First-principles data

[r2SCAN+rVV10] CrTiO4 in I-4m2 (remark: the magnetic order is undecided): magnetic moment = 0.33 μ_B/atom
[HSE06] Zn2ThSiN4 in I-42m: magnetic moment = 0.00 μ_B/atom
[r2SCAN] MgHf4S5 in P63/mmc: ΔE_f = -1.62 eV atom⁻¹
[HSE06] PbMnF6 in R-3: ΔE_f = -2.48 eV atom⁻¹